DFT results

orthorhombic ZrRb2O2S (Cmcm, #63) by DFT (r2SCAN) → density 3.88 g/cm³, energy above competing phases 46 meV/atom, cohesive energy 5.07 eV/atom
rhombohedral EuBaO2 (R-3m, #166) by DFT (r2SCAN) → volume 18.3 Å³/atom
Be-doped BAs (10^19.73 cm⁻³) grown at 800 °C with an anion share of 1 by r²SCAN (remark: an upper limit) → log10 of the compensating charge per cm³ 12
SiO2: α-quartz with 1 N and 3 O added, in charge state −1, structure 547f83 by PBEsol → energy from the start -7.80 eV
SiC: 4H-SiC with 1 B and 1 N added, and 1 C removed, structure 373d75 by PBEsol → energy from the start 0.17 eV
solid solution of 10 mol% MoS2 in WS2, Nb-doped at a level of 10^20.5 cm⁻³, grown under hydrogen (10^−2 bar, 800 °C, anion share 0.85) and thermally annealed at 500 °C by r²SCAN (remark: hydrogen from H2 or its compound with the anion, whichever gives it the lower chemical potential; an upper limit) → log10 of the compensating charge per cm³ 12
Ba2PdH (Fd-3m) by DFT (r2SCAN) → density 5.22 g/cm³, energy above competing phases 92 meV/atom, cohesive energy 3.09 eV/atom, states at Fermi level 0.66 per eV per atom
triclinic YBi3As4O16 (P1, #1) by DFT (r2SCAN) → formation energy -1.71 eV/atom
TlPb2BrCl6 (P21/m) by r²SCAN+rVV10 → volume 28.2 Å³/atom
tetragonal PtLa2BaO5 (P4/mbm, #127) by DFT (r2SCAN) → formation energy -2.90 eV/atom
orthorhombic Ir3Pa2Ba (Cmcm, #63) by DFT (r2SCAN) → formation energy -0.75 eV/atom
(111) cubic Pd4SrRb surface (F-43m, #216) by DFT (r2SCAN) → surface energy 0.74 J/m2